Computed values

When Mo3GaC2 [P63/mmc] is calculated with r²SCAN, the cell volume per atom is 12 A^3/atom. We ran r²SCAN on Mo4Ir5Ge [P21/c] and found that its cell volume per atom is 15 A^3/atom. We ran r2SCAN+rVV10 on a (210)-oriented cubic K$_8$LiV$_4$Mn$_3$H$_{24}$ surface [Pm-3m] and found that its surface energy is 0.7 J m-2. We ran G0W0@r2SCAN, before the exciton on orthorhombic AlO(OH) (aluminum oxide hydroxide) [Pmn2$_1$] and found that its calculated E$_g$ (G0W0, no excitonic correction) is 9.40 eV. When the (111) surface of Ni3InN [Pm-3m] (no spin) is calculated with r²SCAN, the work function is 4.8 eV. We ran r²SCAN on tetragonal Bi$_2$Mn$_2$O$_3$Se$_2$ [I4/mmm] and found that its ρ$_{calc}$ is 7.89 g/cm³, its E$_{hull}$ (compound itself excluded from the hull) is 123 meV per atom and its cohesive energy is 3.93 eV/atom. When orthorhombic ZrCo$_3$Ge$_3$ [Fmm2] (without spin polarization) is calculated with r²SCAN, the cell volume per atom is 14 A^3/atom. When rhombohedral ScZrFe$_3$Ru [R3m] is calculated with GGA-PBEsol, the enthalpy of formation is -0.3 eV/atom.